Simulation summary

[r²SCAN+rVV10] Cu(111) (clean surface), reaction [C4H9S]* + Si(NCO)4 → NCO* + [C4H9S]Si(NCO)3 at a full inhibitor layer of butanethiol (bound by BuSH → C4H9S* + ½ H2; 6.1 per nm²), less one molecule per cell,, 1.48 nm² cell: d(Si–S) of the reacting pair at the TS = 2.11 Å, d(Si–N) of the reacting pair at the TS = 2.62 Å, d(N–Cu) of the reacting pair at the TS = 1.98 Å
[HSE06-D3(BJ)//r²SCAN+rVV10] amorphous HfO2 bearing 6.7 fluorine atoms per square nanometer, reaction HfCl4 → HfCl3* + Cl* at a full inhibitor layer of aniline (bound by aniline → aniline*; 3.3 per nm²), less one molecule per cell,, 1.19 nm² cell (remark: not checked against measurements; a lower path may exist; one patch of a glass that a learned potential made; the slab has a lower form; the top may be a constrained point on the way into the layer; the top of the way in, as none of the reaction's own was located): transition-state energy relative to the separated reactants = -1.06 eV, inhibitor-induced shift in transition-state energy (inhibited minus uninhibited surface, each at its best site) = 0.43 eV
[transition-state theory on ωB97M-V//r²SCAN+rVV10] amorphous SiO2 surface bearing 4.1 OH groups per nm², reaction O-H* + Ru(EtCp)2 → O-Ru(EtCp)* + EtCpH (Ru(EtCp)2 = bis(ethylcyclopentadienyl)ruthenium) at a full inhibitor layer of (dimethylamino)dimethyl(3,3,3-trifluoropropyl)silane (bound by SiMe2(C2H4CF3)(NMe2) + H* → SiC5H10F3* + C2H7N; 2.1 per nm²), less one molecule per cell,, 1.45 nm² cell, gas at 10 Pa (remark: not checked against measurements; one patch of a glass that a learned potential made; the slab has a lower form; with estimated vibrations): Arrhenius desorption energy E_des of the gaseous product, T = 250 °C = 1.24 eV, log10[k_des(product) (s⁻¹)] at 250 °C = 8.5
[transition-state theory on r²SCAN+rVV10] TiN (100), bare, reaction ZrCp(NMe2)3 → Zr(C5H5)(NMe2)2* + NMe2* (ZrCp(NMe2)3 = (cyclopentadienyl)tris(dimethylamido)zirconium) at a full inhibitor layer of aniline (bound by aniline → C6H6N* + ½ H2; 4.5 per nm²), 1.78 nm² cell, gas at 10 Pa (remark: not checked against measurements; from a constrained structure, not a true saddle; the inhibitors move aside, over an unknown barrier; with estimated vibrations): log10 of the reaction probability per impingement at T = 250 °C = -52.2
[r²SCAN+rVV10] Ru(0001) (clean surface), reaction CoCp2 → C10H9Co* + H* (by C-H scission; CoCp2 = bis(cyclopentadienyl)cobalt) at a full inhibitor layer of bis(dimethylamino)dimethylsilane (bound by SiMe2(NMe2)2 → SiC6H17N2* + ½ H2; 1.9 per nm²), 1.57 nm² cell (remark: the inhibitors move aside, over an unknown barrier): d(C–H) of the reacting pair at the TS = 1.54 Å, d(H–Ru) of the reacting pair at the TS = 1.62 Å, d(C–Ru) of the reacting pair at the TS = 2.06 Å
[r²SCAN+rVV10] Rh(111) (clean surface), inhibitor layer of butanethiol (bound by BuSH → C4H9S* + ½ H2), 0.99 nm² cell, 1.0 molecules per nm²: mean S-Rh bond length to the surface = 2.27 Å, mean charge of a molecule's largest adsorbed fragment from Bader analysis = -0.10 e, μ_cell(inhibited) − μ_cell(uninhibited), positive for the positive end outward = 0.55 e Å
[transition-state theory on optB88-vdW//r²SCAN+rVV10] W(110) (clean surface), reaction Mo(NtBu)2(NMe2)2 → Mo(NtBu)(NMe2)2* + NtBu* (Mo(NtBu)2(NMe2)2 = bis(tert-butylimido)bis(dimethylamido)molybdenum) at a full inhibitor layer of butanethiol (bound by BuSH → C4H9S* + ½ H2; 6.1 per nm²), 1.48 nm² cell, gas at 10 Pa (remark: not checked against measurements; a surface atom is drawn up, over an unknown barrier; from a constrained structure, not a true saddle; the final products' energy is unknown; the top may be a constrained point on the way into the layer; with estimated vibrations): common logarithm of the net per-site reaction rate in s⁻¹ at 150 °C, competition from other reactions ignored = -106.2, common logarithm of the net per-site reaction rate in s⁻¹ at 250 °C, competition from other reactions ignored = -87.2, common logarithm of the net per-site reaction rate in s⁻¹ at 350 °C, competition from other reactions ignored = -74.2
[HSE06-D3(BJ)//r²SCAN+rVV10] a-MoO3 with 4.1 OH/nm² (Mo native oxide model), reaction O-H* + Ru(EtCp)2 → O-Ru(EtCp)* + EtCpH (Ru(EtCp)2 = bis(ethylcyclopentadienyl)ruthenium) at a full inhibitor layer of 3-hexyne (bound by hexyne + H* → C6H11*; 2.7 per nm²), less one molecule per cell,, 1.46 nm² cell (remark: not checked against measurements; one patch of a glass that a learned potential made): adsorbed-product state energy with respect to the isolated reactants = 0.54 eV